Formula & System & Method & Remark & C_Q(⁷¹Ga) [MHz] \\
\hline
a-InGaZnO$_{4}$ (low density, 4.75 g/cc) & Ga atom (bonded to 4 O; 2.92 Å from the defect) at interstitial H (charge -1; as a hydroxyl; nearest metals Zn at 2.5 Å, In at 2.7 Å, In at 2.7 Å, Ga at 2.9 Å and Ga at 3.6 Å) & LAK on r²SCAN geometries & such values missed their lab check; a learned potential made the glass; it may ionize in a larger cell; metals trap two of the electrons, and in HSE06 such forms are almost never as stable as charge +1 & 23.3 \\
amorphous phase of In-Ga-Zn-O with 5:1:3 cation stoichiometry & Ga atom (bonded to 4 O at 1.81 to 1.92 Å), melt-quench model no. 3, without defects & r²SCAN with semicore states & such values missed their lab check; a learned potential made the glass & 18.3 \\